First-principles data

Crystal & System & Method & Remark & Relative weight of the specified vibration in the band [%] \\
\hline
NH$_2$/NH-terminated β-Si$_3$N$_4$(0001) (6.0 NH$_2$ nm⁻², 6.0 NH nm⁻²) & band of the bend of NH bonded to Ru and Si (mixed with the bend of CH bonded to two C and Ru; the higher in wavenumber of 2 such; one mode per cell) at the reacting site after the step N-H* + Ru(EtCp)(dmpd) → N-Ru(EtCp)* + Hdmpd (dmpd = 2,4-dimethylpentadienyl), 1.5 nm² cell & r2SCAN+rVV10 & the product may have lower forms & 48 \\
α-cristobalite SiO$_2$(101) surface with 4.9 single silanol groups per nm² & band of the torsion of OH bonded to Si (one mode per cell) at the reacting site after the step Hf-O-H* + TiCl4 → Hf-O-TiCl3* + HCl (earlier: HfCl4 binds at O-H and loses Cl as HCl, then H2O replaces the grafted group's Cl with OH, releasing HCl (three times)), 1.6 nm² cell & r2SCAN+rVV10 & the product may have lower forms; less sure, as it couples to atoms that were held & 68 \\
bare (110)-oriented Mo & band of the rock of NH2 bonded to Mo and N (mixed with the twist of NH2 bonded to Mo and N; bend of NH bonded to two Mo and N; one mode per cell) at the reacting site after the step N2H4 → NHNH2* + H* (N2H4 dissociates at a bond to H), 1.1 nm² cell & r2SCAN+rVV10 & the product may have lower forms & 60 \\
hydroxylated α-Al2O3(0001), with 15.3 bridging OH per nm² & band of the Al-O stretch of OH bonded to two Al (3 modes per cell) at the reacting site after the step O-SiMe3* + Al2Me6 → O-Al2Me5* + SiMe4 (earlier: SiMe3(NMe2) binds at O-H and loses NMe2 as HNMe2), 1.4 nm² cell & r2SCAN+rVV10 & the product may have lower forms; less sure, as it couples to atoms that were held & 41 \\
Ir(111), with a quarter layer of O in fcc hollows (2×2) & band of the bend of OH bonded to two Ir (mixed with the skeletal bend at CH bonded to two C and Ru; the lower in wavenumber of 2 such; one mode per cell) at the reacting site after the step Ru(EtCp)2 → C14H17Ru* + H* (Ru(EtCp)2 dissociates at a C-H bond of an ethyl's CH3), 1.0 nm² cell & r2SCAN+rVV10 & the product may have lower forms & 66 \\